First-principles data

Within PET-OMAD-S (machine-learned potential), BaPtWO6 (P312) is found to have a polycrystalline shear modulus in the Voigt-Reuss-Hill approximation of 32.42 GPa, an E$_{Hill}$ of 86.91 GPa, a C$_{11}$ of 161.5 GPa, a C$_{12}$ of 88.41 GPa, a C$_{13}$ of 63.33 GPa and a C$_{33}$ of 101.3 GPa.